At the ωB97X-D3(BJ) level, the gas-phase ligand exchange Hf(C2H5)2F2 + Zn(C2H5)2 → Hf(C2H5)3F + Zn(C2H5)F shows a Hf-C bond length in the first product (bond formed by the reaction) of 2.22 Å, a MBO of the newly formed Hf–C bond in product 1 of 0.98, a q_Hf (Hirshfeld, product 1) of 0.81 e, a Zn–F internuclear separation for the new bond in the second-listed product of 1.76 Å, a MBO(Zn–F) for the new bond in the second product of 0.79 and a net charge on Zn in the second product from Hirshfeld population analysis of 0.56 e.